Calculated properties

At the MACE-MPA-0 (machine-learned potential) level, CaS [P6₃/mmc, hexagonal] (under uniaxial strain of -1% in the [11-20] direction) shows a strain energy of 0.595 meV atom⁻¹ and a uniaxial stress (tension positive) of -0.809 GPa.

According to r²SCAN+D3(BJ), InAlS3 [R3m] (+1.5% biaxial strain in the (0001) plane) has an a-axis length of 3.799 Å, a c lattice constant of 26.54 Å, a density of 3.574 g cm⁻³, an average nearest-neighbor distance ⟨dNN⟩ of 2.358 Å, a minimum distance from In to its nearest neighbors of 2.532 Å and a distance from In to its farthest first-shell neighbor of 2.717 Å.